Simulation summary

Task: estimate the DFT-r2SCAN result for MgNi2Al in Fm-3m, cubic.
Answer: calculated band gap 0.00 eV